Calculated properties

1. interstitial B at the Σ7 (321)[-111] symmetric tilt grain boundary in bcc W, one B atom per 0.38 nm² of boundary, pulled along its normal at 0 K with the lateral lattice held, 60-site bicrystal 5.5 Å across at its narrowest with boundaries 13 Å apart, strain counted from the clean bicrystal's length, tension positive: GGA-PBEsol (remark: not fully relaxed) axial stress at an applied strain of 16.5% 25.2 GPa, axial stress at an applied strain of 18% 25.8 GPa
2. N solute occupying an interstice in the Σ3 (111)/[1-10] symmetric tilt GB of bcc Mo, one N atom per 0.17 nm² of boundary, pulled along its normal at 0 K with the lateral lattice held, 30-site bicrystal 4.5 Å across at its narrowest with boundaries 14 Å apart, strain counted from the clean bicrystal's length, tension positive: r²SCAN (remark: a rearranged structure's, as it has already given way in part) axial stress at an applied strain of 15% 29.2 GPa, axial stress at an applied strain of 18% 32.5 GPa, axial stress at an applied strain of 18.75% 33.2 GPa